Computed values

formula  system  theory  remark  segregation energy from layer 6 to a fourfold site in layer 2, negative if favored [eV]  E_seg(L6→L2, threefold), negative for favourable segregation [eV]  segregation energy from layer 6 to layer 4, negative if favorable [eV]
clean GaAs(001)-β2(2×4)  neutral Mg atom on Ga's site, 2.55 nm² cell  rev-vdW-DF2//r2SCAN+rVV10  r2SCAN+rVV10 missed its lab check; a carrier lies partly on the slab's underside; may include the trapping of the dopant's carrier  0.08  -0.06  -0.09